Simulation summary

r2SCAN run on LaNiRhGe₂ (I-4m2, no. 119) finished: imaginary part of the interband dielectric function at 3 eV = 9.8, imaginary part of the interband dielectric function at 5 eV = 10